According to rev-vdW-DF2 on r2SCAN+rVV10 geometries, one Si atom on free-standing monolayer h-BN with a 21.8° tilt boundary of pentagons and heptagons, with B-B bonds (the relaxed defect's two sides differ, and one is called the upper) (remark: barely checked against measurements) has a binding energy at the most stable site (relative to the free atom, positive if bound) of 1.61 eV and a ΔE_trap at the deepest site (relative to a pristine-sheet adatom, negative if trapped) of -0.84 eV.

At the RPBE on r2SCAN+rVV10 geometries level, Hf/1T-HfSe2 monolayer with one upper-face Se monovacancy (one Hf atom, no substrate) (remark: the same calculation in r2SCAN+rVV10 missed its lab check; a site away from the opening is lower) shows a binding energy at the most stable site, relative to the free atom (positive = bound) of 4.15 eV and a ΔE_min (ref. adatom on pristine sheet) of -0.15 eV.

At the r2SCAN+rVV10 level, one Re atom on free-standing monolayer 1T-HfS2 with one S vacancy in the upper face (remark: this method missed its lab check) shows a binding energy at the most stable site, relative to the free atom (positive = bound) of 4.91 eV, a transition-state energy for penetration relative to the free atom of -2.82 eV, a most favorable site energy measured from bulk rhenium of 3.05 eV, an E_f of the penetration transition state (μ_Re = bulk Re) of 5.14 eV, a ΔE_min (ref. adatom on pristine sheet) of -1.07 eV and an ETS for penetration vs. adatom on the pristine sheet of 1.02 eV.

According to r2SCAN+rVV10, single Nb atom on free-standing ML 1T-PtSe2 with a top-bottom Se vacancy pair at the shortest possible separation (remark: this method missed its lab check; may not be converged; a lower state that displaces an atom of the sheet isn't counted) has a binding energy at the most stable site, relative to the free atom (positive = bound) of 6.97 eV and a most favorable site energy measured from bulk niobium of -0.21 eV.

At the RPBE on rescaled r2SCAN geometries level, the interstitial-substitutional C-Cl pair (Cl on the Mo site) in molybdenum (Im-3m) (108-site supercell, pair distance 2.76 Å, no shared host neighbors, C coordinated to 5 Mo) (remark: not checked against measurements; the interaction reaches far, so further shells and periodic images may matter) shows a binding energy of the complex (positive if association is favoured) of 0.219 eV.

At the RPBE-D3(0) on r2SCAN+rVV10 geometries level, a single C atom on suspended graphene containing a double vacancy (remark: barely checked against measurements; a lower site may be missing) shows a binding energy at the most stable site (relative to the free atom, positive if bound) of 7.08 eV and a ΔE_trap at the deepest site (relative to a pristine-sheet adatom, negative if trapped) of -5.95 eV.

At the RPBE on rescaled r2SCAN geometries level, the N–N interstitial–interstitial complex in cobalt (Fm-3m) (separated by 3.66 Å, 1 host atom adjacent to both, 6 Co around each N, 108-site supercell) (remark: not checked against measurements) shows a binding energy of the complex (positive if association is favoured) of -0.016 eV.

According to PBEsol on rescaled r2SCAN geometries, the substitutional Cu-Ti pair (both on Al sites) in aluminum (Fm-3m) (supercell with 108 lattice sites) (remark: the same calculation in r2SCAN missed its lab check on indium's pairs in Cu and Ag; may not be converged with the k-mesh) has a binding energy (most stable structure identified, positive for attraction and negative for repulsion) of 0.034 eV.

At the RPBE on rescaled r2SCAN geometries level, the substitutional Zr-F pair (both on Cu sites) in copper (Fm-3m) (supercell of 108 sites, pair distance 2.05 Å, ideal sites 2.53 Å apart, 4 shared host neighbours) (remark: the same calculation in r2SCAN missed its lab check on indium's pairs in Cu and Ag; the interaction reaches far, so further shells and periodic images may matter) shows a binding energy of the complex (positive if association is favoured) of 0.935 eV.

At the PBEsol on rescaled r2SCAN geometries level, the H-N pair (interstitial H and interstitial N) in Nb (Im-3m) (108-site supercell, 3.38 Å apart, sharing 1 host neighbour, H beside 4 Nb, N beside 6 Nb) (remark: not checked against measurements; the interaction reaches far, so further shells and periodic images may matter) shows a binding energy of the complex (positive if association is favoured) of 0.019 eV.

At the r2SCAN+rVV10 level, single Hf atom on free-standing ML 1H-WSe2 with a pair of nearest-neighbour vacant Se columns (remark: this method missed its lab check; at its deepest site the atom has taken the place of one W, which it pushed off) shows a binding energy at the most stable site, relative to the free atom (positive = bound) of 6.58 eV, a most favorable site energy measured from bulk hafnium of 0.10 eV and a ΔE_min (ref. adatom on pristine sheet) of -4.81 eV.

According to r²SCAN, the substitutional Al-Ti pair (both on Ru sites) in ruthenium (P63/mmc) (supercell of 96 sites, pair distance 2.77 Å, ideal sites 2.65 Å apart, 4 shared host neighbours) (remark: this method missed its lab check on indium's pairs in Cu and Ag; may not be converged with the k-mesh) has a binding energy of the complex (positive if association is favoured) of -0.025 eV.